First-principles data

## tetragonal BaMoO₄, ε_[100] = +1.5%, uniaxial
HSE06 results
calculated band gap Eg: 5.68 eV
experiment: unstrained BaMoO4 (scheelite, I41/a): optical gap = 4.47 eV (powder, ball-milled 30 min at 850 rpm, crystallite size 27 nm, UV-Vis absorption)